Calculated properties

Crystal  Space group  Theory  Remark  Density of states within about 0.2 eV of the Fermi level [states/eV per atom]
orthorhombic WRuCu2  Ama2  r2SCAN meta-GGA  doubtful  0.634